We ran r2SCAN meta-GGA on AlZnCoBa (space group R3m) (+1.5% biaxial strain in the (11-20) plane) and found that its volume per atom is 23.3 Å^3/atom.

When Cu3Ni2Co2 (space group Imm2) (at 16 GPa) is calculated with DFT (PBEsol), the volume per atom is 10.1 Å^3/atom.

When GaNi4Y4 (space group C2/m) is calculated with SevenNet-0 (machine-learned potential), the volume per atom is 19.4 Å^3/atom.

When NbTi3C2N2 (space group R-3m) is calculated with PET-OMAD-S (machine-learned potential), the volume per atom is 9.9 Å^3/atom.

We ran HSE06 hybrid DFT on GaRu2Sc3 (space group P4/mmm) (-2% biaxial strain in the (001) plane) and found that its volume per atom is 16.7 Å^3/atom.

We ran rigid-ion Morse (force field) on MnMgO2 (space group P21/m) and found that its volume per atom is 10.2 Å^3/atom.

When D019 InTi3 (space group P63/mmc) (+0.5% biaxial strain in the (0001) plane) is calculated with SOGGA11, the volume per atom is 19.2 Å^3/atom.

When Bi2Hf (space group Pnma) is calculated with PET-OMat-S (machine-learned potential), the volume per atom is 27.0 Å^3/atom.

When Al6Ga2Ir (space group P-62m) is calculated with mBEEF, the volume per atom is 16.3 Å^3/atom.

We ran PET-OMAD-S (machine-learned potential) on V2B (space group I4/mcm) (at 5 GPa) and found that its volume per atom is 10.0 Å^3/atom.

When SrSb2O4 (space group R-3m) is calculated with rev-vdW-DF2, the volume per atom is 18.5 Å^3/atom.

When RbNbCl6 (space group C2/m) is calculated with vdW-DF-C09, the volume per atom is 27.3 Å^3/atom.